Simulation summary

[HSE06] zinc-blende GaAs [F-43m], Ga on As's site next to S on As's site, charge +1, spin 1, about Cs symmetry, nucleus: Ga with 1 Ga at 2.39 Å, 2 As at 2.47 Å and 1 S at 2.50 Å, 2.39 Å from the atom with the most spin (remark: the ground state is unsure; the isotropic part lacks core polarization): principal value of A(⁶⁹Ga) closest to zero = -77.1 MHz, ⁶⁹Ga principal hyperfine coupling constant (second largest in magnitude) = -82.6 MHz, gallium-69 hyperfine parameter along the principal axis of strongest coupling = -84.4 MHz
[HSE06] wurtzite GaN [P63mc], Cd on Ga's site next to Mn on Ga's site, charge -1, spin 2, about Cs symmetry, nucleus: Ga with 4 N at 1.91 to 1.95 Å, 3.21 Å from the atom with the most spin, mean of 2 alike (remark: the isotropic part lacks core polarization): principal value of A(⁶⁹Ga) closest to zero = 9.32 MHz, ⁶⁹Ga principal hyperfine coupling constant (second largest in magnitude) = 10.1 MHz, gallium-69 hyperfine parameter along the principal axis of strongest coupling = 11.9 MHz
[HSE06] monoclinic gallia, F replacing O complexed with Li replacing Ga (F(O)–Li(Ga)), charge +2, spin 3/2, on the Ga site with 4 O at a mean 1.84 Å and the O site with 4 Ga at a mean 2.01 Å, about Cs symmetry, nucleus: Ga with 6 O at 1.93 to 2.06 Å, 2.02 Å from the atom with the most spin, mean of 2 alike (remark: the ground state is unsure; the isotropic part lacks core polarization): principal value of A(⁶⁹Ga) closest to zero = -20.7 MHz, ⁶⁹Ga principal hyperfine coupling constant (second largest in magnitude) = -20.9 MHz, gallium-69 hyperfine parameter along the principal axis of strongest coupling = -21.5 MHz
[HSE06] zinc blende gallium monophosphide, Li replacing Ga (Li(Ga)), charge -1, spin 1/2, about C3v symmetry, nucleus: Ga with 4 P at 2.36 to 2.37 Å, 4.39 Å from the atom with the most spin, mean of 3 alike (remark: the isotropic part lacks core polarization): principal value of A(⁶⁹Ga) closest to zero = -13.4 MHz, ⁶⁹Ga principal hyperfine coupling constant (second largest in magnitude) = -13.8 MHz, gallium-69 hyperfine parameter along the principal axis of strongest coupling = -14.6 MHz
[HSE06] indium gallium zinc oxide (InGaZnO4) [P2/m], antisite Ga on the Zn sublattice complexed with Li replacing Zn (Ga(Zn)–Li(Zn)), Ga and Zn ordered in rows, charge +1, spin 1/2, about C1 symmetry, nucleus: Ga with 5 O at 1.87 to 2.15 Å, part of the defect, 4.14 Å from the atom with the most spin (remark: the isotropic part lacks core polarization): principal value of A(⁶⁹Ga) closest to zero = -2.14 MHz, ⁶⁹Ga principal hyperfine coupling constant (second largest in magnitude) = -2.77 MHz, gallium-69 hyperfine parameter along the principal axis of strongest coupling = -2.87 MHz
[HSE06] wurtzite AlN [P63mc], Ca on Al's site next to Ga on Al's site, charge +1, spin 1, about C1 symmetry, nucleus: Ga with 4 N at 1.92 to 1.95 Å, part of the defect, 1.95 Å from the atom with the most spin (remark: the isotropic part lacks core polarization): principal value of A(⁶⁹Ga) closest to zero = -42.3 MHz, ⁶⁹Ga principal hyperfine coupling constant (second largest in magnitude) = -44.9 MHz, gallium-69 hyperfine parameter along the principal axis of strongest coupling = -45.1 MHz
[HSE06] ordered Hf0.5Zr0.5O2 [Pc], Ga replacing Hf complexed with W replacing Hf (Ga(Hf)–W(Hf)), polar orthorhombic phase, Hf and Zr in alternate (001) planes, charge -1, spin 1, about C1 symmetry, nucleus: Ga with 5 O at 1.94 to 2.09 Å, part of the defect, 3.65 Å from the atom with the most spin (remark: the isotropic part lacks core polarization): principal value of A(⁶⁹Ga) closest to zero = 31.6 MHz, ⁶⁹Ga principal hyperfine coupling constant (second largest in magnitude) = 31.7 MHz, gallium-69 hyperfine parameter along the principal axis of strongest coupling = 34.6 MHz